Simulation summary

## α-cristobalite SiO2(101) with a single-silanol density of 4.9 nm⁻², band of the O-H stretch of weakly hydrogen-bonded OH bonded to Si (the lower in wavenumber of 2 such; 4 modes per cell) at the reacting site before the step O-H* + MoOCl4 → O-MoOCl3* + HCl, 1.6 nm² surface cell
r²SCAN+rVV10 results
remark: not checked against measurements
absolute IR intensity A per cell (E-field perpendicular to the surface): 71 km/mol